bare MgO (100) substrate, F atom (in F5W; bonded to W; one of 2 alike) of the adsorbed product of the step WF6 → WF5* + F*, 0.71 nm⁻² coverage; r2SCAN+rVV10 (remark: the product may have lower forms); interatomic distance between bonded F and W atoms: 1.87 angstrom; height relative to the topmost heavy atom of the surface before adsorption: 4.0 angstrom
CuAl₂ [I4/mcm], Mn_Cu-F_i pair, θ-phase supercell with 96 lattice sites; r2SCAN (remark: not checked against measurements; the functionals find different magnetic states); binding energy E_b in the most energetically favorable arrangement identified (positive values indicate attraction): 0.013 eV
ordered Mg₀.₇₅Cd₀.₂₅Te [P-43m], palladium atom occupying a magnesium lattice site, chemically ordered alloy; r2SCAN+rVV10 with HSE06 band edges (remark: such peaks were too low in GaN); vertical emission energy for radiative hole capture by the -1 state: 1.19 eV
amorphous In-Zn oxide (In:Zn = 1:2), Zn atom (bonded to 4 O; 3.30 Å from the defect) at an O vacancy holding two H (charge +2; as one H on metal and a hydroxyl; the missing O was bonded to 1 In and 3 Zn; nearest metals Zn at 1.7 Å, In at 1.9 Å, Zn at 2.2 Å, Zn at 2.7 Å and In at 3.3 Å); r2SCAN (remark: such values missed their lab check; a learned potential made the glass); electric quadrupole interaction constant C_Q(⁶⁷Zn): 25.6 MHz; quadrupole asymmetry parameter η: 0.52
ScF3(100) at its fivefold site, reaction Sc* + 3 F* + NMe3(g) → Sc vacancy + ScF3(NMe3)(g) at a top Sc atom (originally bonded to 5 F), 1.62 nm² cell; RPBE//r2SCAN+rVV10 (remark: not checked against measurements; includes a rearrangement of the surface; the vacancy's form may be peculiar to r2SCAN+rVV10); overall reaction energy per removed atom: 3.43 eV
the aqueous cleavage of the Si-Si bond of SiH3-SiH3 (a cluster model of silicon) by water, no further explicit waters, etchant at 1 mol/L, direct path with no adduct; ωB97M-V/SMD//B3LYP-D4 (remark: this method missed its lab check; the change with temperature is unreliable); effective activation Gibbs energy at 80 °C (maximum rise above the lowest preceding minimum, reactants included): 178.7 kJ mol⁻¹; decadic logarithm of the Eyring–Polanyi rate per bond in s⁻¹ at 80 °C in neat water: -13.6; effective activation Gibbs energy at 160 °C (maximum rise above the lowest preceding minimum, reactants included): 185.3 kJ mol⁻¹; decadic logarithm of the Eyring–Polanyi rate per bond in s⁻¹ at 160 °C in neat water: -9.4
Pd2Si [P-62m], Zn on Si's site, the lowest of the inequivalent sites; optB86b-vdW on r2SCAN geometries (remark: not checked against measurements); solution energy of Zn relative to bulk Zn and bulk Si: 0.54 eV
reaction of Sn(CH₃)₄ with HCOOH to form Sn(HCOO)(CH₃)₃ and CH₄ in the gas phase; CCSD(T)//ωB97X-D3(BJ) (remark: the same calculation in ωB97M-V missed its lab check on activation energies; its basis overbinds saddles with such heavy atoms, so the barrier is probably too low); ΔH‡(298 K) relative to separated reactants on the singlet surface: 104.5 kJ mol⁻¹
Si₂N₂O/Si(001) interface, Si atom (bonded to 1 O at 1.67 Å and 3 N at 1.69 to 1.71 Å; 1.6 Å from the defect's centre; 1.4 Å into the amorphous Si2N2O from the interface) at an N vacancy (charge +1; 0.7 Å into the amorphous Si2N2O from the interface) in a stack; r2SCAN ΔSCF on HSE06 geometries (remark: atoms' shifts narrowly missed their lab check; one small model of the interface; atoms move off their sites; the frozen core made Si's shifts 12% too large in test molecules); defect-induced shift in the Si 2p binding energy of the same atom: 0.52 eV
α-quartz SiO₂(10-10) with a vicinal silanol density of 7.6 nm⁻², etch step (*O)3Si(OH) + HF(g) + NH3(g) → (*O)3SiF + H2O(g) + NH3(g) (HF replacing OH, with NH3 as the proton's relay), supercell cross-section 1.31 nm²; r2SCAN+rVV10; Δμ_⊥ per cell (outward positive, post-step minus pre-step surface, any gas product gone): 0.00 e Å
Co-doped layered hexagonal ZnO (16.7% of cation sites, layers held flat), fully relaxed Zn₄₀Co₈O₄₈ supercell, one special quasi-random structure; r2SCAN+rVV10; effective coordination number of zinc: 4.5; mean bond distance of Zn to its bonded neighbours: 2.025 angstrom; effective coordination number of cobalt: 4.5; mean bond distance of Co to its bonded neighbours: 2.028 angstrom; effective coordination number of oxygen: 4.5; mean bond distance of O to its bonded neighbours: 2.025 angstrom
surface reaction WCl₆(a) → WCl₅(a) + Cl(a) on the Si termination of tetragonal WSi₂(112) in the presence of 6.4 preadsorbed Cl atoms per nm², cell cross-section 1.24 nm^2; r2SCAN+rVV10//rev-vdW-DF2 (remark: the same calculation in rev-vdW-DF2 missed its lab check on clean surfaces' barriers; the layer has a lower arrangement that the search missed; the barrier may be too high, as the path starts above the reactants' lowest state; the surface itself rearranges; the layer rearranges into a higher form than its reference, and a lower one may exist; may include a further rebuilding of the surface; any barrier to entering the layer is left out); transition-state energy relative to the gas-phase reactant: -0.58 eV